Crystal; Case; Functional; Remark; Dissociation energy at 0 K [eV]
breakup of the free diatomic anion GeS⁻ into Ge⁻ and a neutral sulfur atom; -; ωB97M-V//ωB97X-D3(BJ); not checked against measurements; 5.02
gas-phase dissociation WCp(CO)(NO)⁻ → WCp(NO)⁻ + CO; -; ωB97M-V//ωB97X-D3(BJ); "not checked against measurements; far from the other functionals"; 2.50
gas-phase bond cleavage in NiHF⁻ yielding NiH + F⁻; -; ωB97M-V//ωB97X-D3(BJ); not checked against measurements; 2.98
the gas-phase dissociation SnMeCl⁺ → SnMe + Cl⁺; -; ωB97M-V//ωB97X-D3(BJ); not checked against measurements; 8.43
gas-phase dissociation Nb(NtBu)Cl⁺ → NbCl⁺ + NtBu; -; ωB97M-V//ωB97X-D3(BJ); not checked against measurements; 5.65
the gas-phase dissociation MoMe(CO)3⁻ → Mo(CO)3⁻ + CH3; -; ωB97M-V//ωB97X-D3(BJ); "not checked against measurements; unsure, as CCSD(T) disagrees"; 3.33
the gas-phase dissociation CF2BrCF2Br⁻ → CF2BrCF2⁻ (as loosely held pieces) + Br; parent molecule: 1,2-dibromotetrafluoroethane; ωB97M-V//ωB97X-D3(BJ); not checked against measurements; 1.22
gas-phase dissociation CH2FCN⁻ (much stretched) → CH2CN⁻ + F; parent molecule: fluoroacetonitrile; ωB97M-V//ωB97X-D3(BJ); not checked against measurements; 2.68
the gas-phase dissociation SnCl3(acac)⁺ → SnCl2(acac) + Cl⁺; acac: acetylacetonato; ωB97M-V//ωB97X-D3(BJ); not checked against measurements; 7.55
bond cleavage in gaseous SiCl2I⁻ yielding SiCl2⁻ and a neutral I atom; -; ωB97M-V//ωB97X-D3(BJ); not checked against measurements; 3.27
the gas-phase dissociation Ga(tBu)3⁺ → Ga(tBu)2⁺ + tBu; -; ωB97M-V//ωB97X-D3(BJ); not checked against measurements; 0.86
gas-phase dissociation TiCl(NMe2)⁻ → TiCl⁻ + NMe2; -; ωB97M-V//ωB97X-D3(BJ); "not checked against measurements; a ground state's spin is unsure"; 3.12
reaction MoO2Cl(NH2)⁺(g) → MoO2Cl(g) + NH2⁺(g); -; ωB97M-V//ωB97X-D3(BJ); not checked against measurements; 4.60
unimolecular decomposition RuH2(CO)2⁻ → CO + RuH2(CO)⁻ in vacuum; -; ωB97M-V//ωB97X-D3(BJ); not checked against measurements; 1.98
the gas-phase dissociation Et2O⁺ → CH3CHOCH2CH3⁺ + H; parent molecule: diethyl ether; ωB97M-V//ωB97X-D3(BJ); not checked against measurements; 0.71
the gas-phase dissociation W(PF3)3⁻ → W(PF3)2 + PF3⁻; -; ωB97M-V//ωB97X-D3(BJ); not checked against measurements; 5.29